crystal  theory  remark  result
one Sn atom on free-standing monolayer 1T-TiS2 with one S vacancy in the upper face  r2SCAN+rVV10  not checked against measurements  E_b(top→bottom) through the sheet, referenced to the landing site 3.28 eV; E_a for penetration of the sheet from below, from the landing site 3.28 eV
one gallium atom on an unsupported 1H-WSe2 monolayer with a pair of selenium vacancies stacked directly above one another in the two faces  r2SCAN+rVV10  not checked against measurements  trans-sheet penetration energy barrier measured from the as-landed position 2.23 eV
single Cr atom on free-standing monolayer 1H-MoTe2 with a single Mo vacancy  HSE06+rVV10 on r2SCAN+rVV10 geometries  not checked against measurements; a trap on the path costs more to leave; leaving the opening costs more  trans-sheet penetration energy barrier measured from the as-landed position 0.11 eV
one K atom on free-standing monolayer 1H-MoTe2 with one Te vacancy in the upper face  RPBE on r2SCAN+rVV10 geometries  not checked against measurements  E_b(top→bottom) through the sheet, referenced to the landing site 5.56 eV; E_a for penetration of the sheet from below, from the landing site 5.04 eV
one bismuth atom on an unsupported 1H-WS2 monolayer with a pair of sulfur vacancies stacked directly above one another in the two faces  RPBE on r2SCAN+rVV10 geometries  not checked against measurements  trans-sheet penetration energy barrier measured from the as-landed position 5.98 eV
one W atom on free-standing monolayer 1H-WSe2 with a vacancy of one W and three of its Se neighbours (cut from the upper face)  HSE06+rVV10 on r2SCAN+rVV10 geometries  not checked against measurements; a trap on the path costs more to leave; from below, a trap on the path costs more to leave; leaving the opening costs more  E_b(top→bottom) through the sheet, referenced to the landing site 1.02 eV; E_a for penetration of the sheet from below, from the landing site 0.19 eV
one Rh atom on substrate-free graphene with a V_6 hole (one C6 ring removed) and one F attached to each of its 6 rim atoms  RPBE on r2SCAN+rVV10 geometries  not checked against measurements; a trap on the path costs more to leave  trans-sheet penetration energy barrier measured from the as-landed position 1.60 eV
one Mo atom on free-standing pristine monolayer 1H-MoS2, at 4% biaxial tension  rev-vdW-DF2 on r2SCAN+rVV10 geometries  not checked against measurements; may not be converged; a trap on the path costs more to leave; assumes that the spin changes freely; this method shows no barrier at that structure  trans-sheet penetration energy barrier measured from the as-landed position -0.30 eV